crystal & symmetry & system & method & result & experiment \\
\hline
Ti6CN5 & C2/m & biaxial ε_∥ = +1.5%, (100) plane & PET-OMat-S (machine-learned potential) & ΔE vs. the undeformed cell 6.975 meV/atom; ⟨σ_∥⟩ (tension positive) 7.587 GPa & - \\
Pd6FeMn & P4/mmm & biaxial ε_∥ = -1.5%, (001) plane & PET-OMat-S (machine-learned potential) & ΔE vs. the undeformed cell 3.707 meV/atom; ⟨σ_∥⟩ (tension positive) -2.767 GPa & - \\
PtTa4C4Sn & P3m1 & under 3 GPa & DFT-PBEsol & cell length a 3.561 Å; unit-cell edge length c 13.95 Å; density 11.77 g/cm3; average nearest-neighbor distance 2.127 Å; shortest bond length from Pt to its first coordination sphere 2.512 Å; longest Pt bond length in the first coordination shell 2.644 Å & - \\
ZrHfS4 & P-4m2 & - & PET-OMat-S (machine-learned potential) & volume per atom 20.8 Å3/atom & - \\
villiaumite (NaF) & - & - & DFT-PBEsol & incompressibility 49 GPa & bulk modulus 48.3 GPa (adiabatic) \\
SiO2 & Fd-3m & - & PET-OMAD-S+D3(BJ) (machine-learned potential) & lowest ω_opt(Γ) (< 0 if imaginary) -94.33 1/cm & - \\
RuGe2 & Fm-3m & at the lattice parameters of RuCu2 & PET-OMat-S (machine-learned potential) & lowest ω_opt(Γ) (< 0 if imaginary) 211.3 1/cm & - \\
defect chalcopyrite In2CdTe4 & - & - & DFT-PBE & lowest ω_opt(Γ) (< 0 if imaginary) 45.18 1/cm & - \\